First-principles data

1. trigonal AlSCl (P3m1, No. 156), uniaxially strained by +0.5% along [1-100]: DFT-LDA energy relative to the unstrained structure 0.050 meV/atom, longitudinal stress in uniaxial tension (+) or compression (−) 0.413 GPa
2. wurtzite InAs, uniaxially strained by +1.6% along [0001]: DFT (r2SCAN) energy relative to the unstrained structure 2.287 meV/atom, longitudinal stress in uniaxial tension (+) or compression (−) 1.595 GPa